ordered GeSe0.75S0.25 in P-1, Cl_S defect, atomically ordered alloy by r²SCAN+rVV10 => d_NN(Cl–Ge) at q = +1 2.52 Å, chlorine displacement from the lattice site in the +1 charge state 0.15 Å
heavily fluorine-doped β-Ga2O3 (C2/m) with dopants occupying 5.56% of the oxygen sites (3.2×10²¹ atoms/cm³), dopants: neutral and periodic, site neighbors: 3 Ga (1 tetrahedral), lattice: undoped r2SCAN, site symmetry: m, SOC: off by r2SCAN meta-GGA (remark: the same calculation in HSE06 missed its lab check; another form is close in energy, and other methods may prefer it) => a-axis optical mass m*_opt (undoped host, rigid bands, same electron concentration) 0.625 m_0, electron optical effective mass along b from the rigid bands of the pristine host at equal carrier density 0.583 m_0, c*-axis optical effective mass of the pure host with the Fermi level rigidly shifted to give the same electron density 0.574 m_0
amorphous TiO2 surface bearing 4.1 OH groups per nm², reaction O-[C3H9Si]* + Ru(EtCp)2 → O-Ru(EtCp)* + [C3H9Si]EtCp (Ru(EtCp)2 = bis(ethylcyclopentadienyl)ruthenium) at a full inhibitor layer of (dimethylamino)trimethylsilane (bound by SiMe3(NMe2) + H* → SiC3H9* + C2H7N; 3.4 per nm²), less one molecule per cell,, cell footprint 1.46 nm², gas pressure set to 10 Pa by transition-state theory on rev-vdW-DF2//r²SCAN+rVV10 (remark: not checked against measurements; one patch of a glass that a learned potential made; with estimated vibrations) => log10 of the net rate per site in s⁻¹ at 150 °C, ignoring competing reactions -41.3, log10 of the net rate per site in s⁻¹ at 250 °C, ignoring competing reactions -33.7, log10 of the net rate per site in s⁻¹ at 350 °C, ignoring competing reactions -28.6
SiO2-covered Si(110), O atom (bonded to 1 H at 0.97 Å and 2 Si at 1.74 to 1.87 Å; bonded to the added H; 1.0 Å into the amorphous SiO2 from the interface) at interstitial H (charge +1; 1.2 Å into the amorphous SiO2 from the interface) in a stack by HSE06 ΔSCF (remark: atoms' shifts narrowly missed their lab check; one small model of the interface) => O 1s BE shift vs. the same atom without the defect 3.46 eV
unsupported 6-cation-layer (010) slab cleaved from ferroelectric o-ZrO2 (Pca21), polar axis [001], HF-covered surfaces (2 HF/27 Å² each) by HSE06 on r²SCAN+rVV10 geometries (remark: not checked against measurements; sensitive to the arrangement of H; the k-mesh can miss a band edge) => electron affinity χ referenced to the bulk CBM on the side with the higher vacuum level 2.56 eV, bulk-referenced electron affinity (lower-vacuum-level side) 2.40 eV
Cu in Fm-3m, in shear on (111) along [-1-12], other stresses relaxed by r2SCAN meta-GGA (remark: past the first instability in r2SCAN) => frequency of the softest non-translational phonon mode in a small supercell under 14% shear strain (negative values denote imaginary modes) 1.68 THz, frequency of the softest non-translational phonon mode in a small supercell under 24.5% shear strain (negative values denote imaginary modes) -1.79 THz
Ru(CO)3 adsorbed on Ru(0001) already carrying 12.6 O adatoms per square nanometre, simulation cell of 1.59 nm² in the surface plane by r²SCAN+rVV10//rev-vdW-DF2 (remark: the same calculation in rev-vdW-DF2 missed its lab check on clean surfaces; the clean surface's cell may differ in width; it binds differently on the clean surface) => adsorption energy difference from the bare surface (positive if weaker) 1.77 eV
amorphous Ta2O5 surface bearing 4.7 OH groups per nm², reaction O-H* + Ru(acac)3 → O-Ru(acac)2* + Hacac (Ru(acac)3 = tris(acetylacetonato)ruthenium), lateral cell area: 1.27 nm² by r²SCAN+rVV10 (remark: one patch of a glass that a learned potential made; the slab has a lower form) => interatomic distance across the newly formed Ru–O bond in the relaxed product 1.91 Å
gas-phase reaction YCl2(OEt) → YCl2 + OEt by a collision-limit estimate on PBE0-D3(BJ) (remark: not checked against measurements) => upper-bound log10 k(p→∞) at 200 °C, with k in s⁻¹ -32.9, upper-bound log10 k(p→∞) at 300 °C, with k in s⁻¹ -23.8, upper-bound log10 k(p→∞) at 400 °C, with k in s⁻¹ -17.5
c-elemental silicon, Cd_Si defect by HSE06 hybrid DFT => d_NN(Cd–Si) at q = +1 2.48 Å, cadmium displacement from the lattice site in the +1 charge state 0.09 Å, d_NN(Cd–Si) at q = 0 2.45 Å, cadmium displacement from the lattice site in the 0 charge state 0.08 Å, d_NN(Cd–Si) at q = -1 2.45 Å, cadmium displacement from the lattice site in the -1 charge state 0.05 Å
adsorbed Cl atom on the Ir(111) surface, Cl coverage 1.7 atoms/nm², lowest-energy site by r²SCAN+rVV10 on rescaled rev-vdW-DF2 geometries (remark: the same calculation in rev-vdW-DF2 missed its lab check on pure metals) => adsorption energy (Cl taken from gaseous HCl minus ½ H2, negative if exothermic) -0.99 eV
SiF3N(CH3)2 adsorbed on Si-terminated PtSi(011) (axes b < a < c) by r²SCAN+rVV10//rev-vdW-DF2 (remark: the same calculation in rev-vdW-DF2 missed its lab check on binding energies) => G_ads (harmonic), 10 Pa, 200 °C 0.35 eV, G_ads (harmonic), 10 Pa, 300 °C 0.63 eV, G_ads (harmonic), 10 Pa, 400 °C 0.91 eV